First-principles data

compound & space group & method & remark & formation energy [eV atom⁻¹] \\
\hline
KNa2YCl6 & R3 & DFT-LDA & doubtful: it includes the strain energy of another functional's geometry & -2.20 \\
In6Ga2PNAs6 & P1 & optPBE-vdW & doubtful: it includes the strain energy of another functional's geometry & -0.14 \\